Computed values

When an oxygen-for-arsenic substitution (O_As) in zinc-blende BAs (-1 charge state with 2 unpaired electrons, O displaced from the lattice site on relaxation) is calculated with HSE (remark: from a small supercell, whose images affect the defect strongly), the O–B distance for the 2 nearest B atoms among the neighbors of O and of its initial site is 1.42 angstrom, the k_stretch(O–B) for the 2 nearest B neighbouring O or its starting site is 17.0 eV/Å², the O–B distance (3rd to 4th nearest B among the neighbors of O and of its initial site) is 2.80 angstrom and the k_stretch(O–B) for the 3rd–4th closest B to O among those adjacent to it or to its initial site is 0.7 eV/Å². When interstitial oxygen (O_i) in BN (space group F-43m) (charge state -2) is calculated with r²SCAN, the separation between the oxygen atom and each of its 4 nearest boron atoms is 1.48 angstrom, the force constant k of the O–B stretch (4 nearest B atoms) is 7.8 eV/Å², the separation between the oxygen atom and each of its 6 nearest nitrogen atoms is 2.01 angstrom and the force constant k of the O–N stretch (6 nearest N atoms) is 20.5 eV/Å².